Computed values

## bare NiSi(010), in the setting Pnma, whose b is the shortest axis, surface Ni atom (bonded to H and 4 Si, and to Si of the adsorbate; 0.1 Å above the adsorbate-free surface's top heavy atom) beside intact adsorbed SiH2(NHtBu)2, coverage 0.44 per nm²
r2SCAN+rVV10 results
remark: the thin slab distorts; the surface is metastable, as it has a lower form
bond length Ni-H: 1.62 Å
shortest bond length Ni-Si: 2.27 Å
longest bond length Ni-Si: 2.42 Å
bond length Ni-Si (to the adsorbate): 2.32 Å